Simulation summary

formula  space group  system  theory  calculated band-gap energy [eV]  experiment
tetragonal CdLi2SiS4(100)  #82  8.4 Å thick film  HSE06  3.56  bulk CdLi2SiS4 (orthorhombic, Pmn21): band gap 3.76 eV
tetragonal InIr2Nb2(101)  #127  9.6 Å thick film  HSE06  0.00  -
Pb4MgTe3Se2  I4mm  -  HSE06  1.24  -
monoclinic ReInSr2O6(010)  #14  11.5 Å thick film  HSE06  1.51  -
monoclinic IrP2  #14  -  HSE06  1.24  optical gap 1.0 eV (arsenopyrite, powder, 295 K, approximate, diffuse reflectance)
orthorhombic BiInTe  #62  -  HSE06  1.01  -
Zr3Ti3CoS2  P-62m  -  LAK  0.00  -
monoclinic SrTeV2O8  #12  -  r2SCAN  1.77  -
hexagonal AgPd3(0001)  #194  4.6 Å thick film  PBEsol  0.00  -
tetragonal Cu3Au5(110)  #123  6.0 Å thick film  PBEsol  0.00  -
tetragonal BiAg8Ca2Sb  #115  -  r2SCAN  0.00  -
monoclinic PdTaTe2  #14  two-dimensional crystal, 1 ML  r²SCAN+D3(BJ)  0.00  -